DFT results

MoAlB MAB phase [Cmcm], (010) surface, slab: large by RPBE -> RPBE-calculated adsorption energy E_ads for H2O -0.48 eV, RPBE-calculated adsorption energy E_ads for NH3 -0.83 eV, RPBE adsorption energy difference (H2O minus NH3) 0.35 eV
ScTi3N4 [No. 65], (2 0 1) facet, slab: large by RPBE -> RPBE-calculated adsorption energy E_ads for H2O -0.38 eV
L10 NiCu [No. 123], (1 0 1) facet, slab: large by RPBE -> RPBE-calculated adsorption energy E_ads for H2O -0.10 eV, RPBE-calculated adsorption energy E_ads for NH3 -0.47 eV, RPBE adsorption energy difference (H2O minus NH3) 0.372 eV
BaCe2O4 [No. 62], (0 0 1) facet by RPBE -> RPBE-calculated adsorption energy E_ads for H2O -0.62 eV
LuIr7 [No. 225], (1 1 1) facet, slab: large by RPBE -> RPBE-calculated adsorption energy E_ads for H2O -0.67 eV, RPBE-calculated adsorption energy E_ads for NH3 -0.86 eV, RPBE adsorption energy difference (H2O minus NH3) 0.18 eV
SrRu3O9 [No. 11], (0 2 1) facet by RPBE -> RPBE-calculated adsorption energy E_ads for H2O -0.62 eV
niccolite (nickel monoarsenide), (10-10) facet, slab: large by RPBE -> RPBE-calculated adsorption energy E_ads for H2O -0.04 eV, RPBE-calculated adsorption energy E_ads for NH3 -0.17 eV, RPBE adsorption energy difference (H2O minus NH3) 0.126 eV